Computed values

1. Y2Au4Zn3In in P-4m2: r2SCAN Drude plasma energy ħΩ_p 5.60 eV, square root of the mean-square Fermi velocity 7.08 ×10⁵ m/s, ρλ 11.5 ×10⁻¹⁶ Ω m², smallest intraband plasma frequency 4.30 eV, plasma frequency along the direction where it is highest 6.14 eV, resistivity–mean free path product along the best axis 9.63 ×10⁻¹⁶ Ω m²
2. rhombohedral Bi1 La5 Sb4 in R-3m, no. 166: r2SCAN+rVV10 Drude plasma energy ħΩ_p 1.02 eV, square root of the mean-square Fermi velocity 4.26 ×10⁵ m/s, ρλ 207 ×10⁻¹⁶ Ω m², smallest intraband plasma frequency 1.02 eV, plasma frequency along the direction where it is highest 1.03 eV, resistivity–mean free path product along the best axis 206 ×10⁻¹⁶ Ω m²
3. hexagonal Ga3 La3 Pt2 in P-62m, no. 189: r2SCAN Drude plasma energy ħΩ_p 3.74 eV, square root of the mean-square Fermi velocity 4.37 ×10⁵ m/s, ρλ 16.2 ×10⁻¹⁶ Ω m², smallest intraband plasma frequency 3.03 eV, plasma frequency along the direction where it is highest 4.84 eV, resistivity–mean free path product along the best axis 9.57 ×10⁻¹⁶ Ω m²
4. orthorhombic Au1 Pt2 Y3 in Cmmm, no. 65: r2SCAN Drude plasma energy ħΩ_p 6.09 eV, square root of the mean-square Fermi velocity 7.26 ×10⁵ m/s, ρλ 9.97 ×10⁻¹⁶ Ω m², smallest intraband plasma frequency 5.65 eV, plasma frequency along the direction where it is highest 6.34 eV, resistivity–mean free path product along the best axis 9.31 ×10⁻¹⁶ Ω m²
5. Sc3P2 in Pnma: r2SCAN Drude plasma energy ħΩ_p 1.94 eV, square root of the mean-square Fermi velocity 2.32 ×10⁵ m/s, ρλ 31.6 ×10⁻¹⁶ Ω m², smallest intraband plasma frequency 1.37 eV, plasma frequency along the direction where it is highest 2.73 eV, resistivity–mean free path product along the best axis 16.6 ×10⁻¹⁶ Ω m²
6. orthorhombic In3 Pd1 Y2 in Pmm2, no. 25: r2SCAN Drude plasma energy ħΩ_p 4.10 eV, square root of the mean-square Fermi velocity 5.35 ×10⁵ m/s, ρλ 17.3 ×10⁻¹⁶ Ω m², smallest intraband plasma frequency 2.98 eV, plasma frequency along the direction where it is highest 5.30 eV, resistivity–mean free path product along the best axis 11.2 ×10⁻¹⁶ Ω m²
7. tetragonal Ru4 Ti1 Zr5 in P4/mmm, no. 123: r2SCAN Drude plasma energy ħΩ_p 3.40 eV, square root of the mean-square Fermi velocity 4.47 ×10⁵ m/s, ρλ 20.5 ×10⁻¹⁶ Ω m², smallest intraband plasma frequency 2.56 eV, plasma frequency along the direction where it is highest 3.76 eV, resistivity–mean free path product along the best axis 16.7 ×10⁻¹⁶ Ω m²
8. YPdGa4 in Cmcm: r2SCAN Drude plasma energy ħΩ_p 4.56 eV, square root of the mean-square Fermi velocity 7.24 ×10⁵ m/s, ρλ 18.5 ×10⁻¹⁶ Ω m², smallest intraband plasma frequency 3.58 eV, plasma frequency along the direction where it is highest 5.34 eV, resistivity–mean free path product along the best axis 14.2 ×10⁻¹⁶ Ω m²
9. monoclinic P1 Pt1 Te2 Y4 in P2/m, no. 10: r2SCAN+rVV10 Drude plasma energy ħΩ_p 2.64 eV, square root of the mean-square Fermi velocity 3.53 ×10⁵ m/s, ρλ 26.5 ×10⁻¹⁶ Ω m², smallest intraband plasma frequency 2.22 eV, plasma frequency along the direction where it is highest 2.91 eV, resistivity–mean free path product along the best axis 22.1 ×10⁻¹⁶ Ω m²
10. cubic Laves phase HoAl2: r2SCAN Drude plasma energy ħΩ_p 3.75 eV, square root of the mean-square Fermi velocity 3.99 ×10⁵ m/s, ρλ 16.4 ×10⁻¹⁶ Ω m²
11. orthorhombic Pd1 Rh4 in Immm, no. 71: r2SCAN Drude plasma energy ħΩ_p 7.29 eV, square root of the mean-square Fermi velocity 4.53 ×10⁵ m/s, ρλ 4.55 ×10⁻¹⁶ Ω m², smallest intraband plasma frequency 6.75 eV, plasma frequency along the direction where it is highest 7.83 eV, resistivity–mean free path product along the best axis 3.94 ×10⁻¹⁶ Ω m²
12. orthorhombic Ca1 Pd2 Sr4 in Ima2, no. 46: r2SCAN Drude plasma energy ħΩ_p 1.97 eV, square root of the mean-square Fermi velocity 3.28 ×10⁵ m/s, ρλ 44.4 ×10⁻¹⁶ Ω m², smallest intraband plasma frequency 1.63 eV, plasma frequency along the direction where it is highest 2.34 eV, resistivity–mean free path product along the best axis 34.1 ×10⁻¹⁶ Ω m²